M-phase (P21/c) HfO2 (100) film with 6 layers of metal ions and vacuum on both sides, 1 × (2 N replacing 3 O) per surface in a 27 Å² cell by r2SCAN+rVV10 (remark: not checked against measurements) -> σ_surf along the 5.18 Å cell vector (tension-positive convention) -3.90 N/m, diagonal component of the surface stress tensor perpendicular to the 5.18 Å lattice vector (tension taken as positive) -2.46 N/m, absolute in-plane shear surface stress parallel to the 5.18 Å cell edge 0.24 N/m